{"compound": "α-quartz silicon(IV) oxide", "system": "defect pair of an aluminum atom occupying a silicon lattice site and a carbon atom occupying a silicon lattice site, charge 0, C1 symmetry", "method": "r²SCAN", "bond length C-O (the shortest at the defect) [Å]": 1.242, "net spin moment [μB]": 1}
{"compound": "Ru(0001) (clean surface)", "system": "C atom (in C3NiO3; bonded to O and Ni) of the adsorbed product of the step Ni(CO)4 → Ni(CO)3* + CO*, coverage 0.99 per nm²", "method": "r²SCAN+rVV10", "remark": "the product may have lower forms", "bond length C-O [Å]": 1.14, "bond length C-Ni [Å]": 1.75, "height above the adsorbate-free surface's top heavy atom [Å]": 3.1}
{"compound": "Mo(110)-(2×1) with 0.5 ML of O in threefold hollow sites", "system": "C atom (bonded to O and Ru, and to 3 Mo of the surface) of intact adsorbed tricarbonyl(1,3-cyclohexadiene)ruthenium, coverage 0.89 per nm²", "method": "r²SCAN+rVV10", "remark": "at best metastable, as a reacted form is lower", "bond length C-O [Å]": 1.32, "bond length C-Ru [Å]": 1.96, "shortest bond length C-Mo (to the surface) [Å]": 2.24, "longest bond length C-Mo (to the surface) [Å]": 2.34, "height above the adsorbate-free surface's top heavy atom [Å]": 0.4}
{"compound": "monoclinic HfO2", "space_group": "P21/c", "system": "C on O's site next to Lu on Hf's site, charge 0, at a 3-fold site of O, C1 symmetry", "method": "HSE06 at r²SCAN's lattice", "bond length C-O (at the defect) [Å]": 1.463}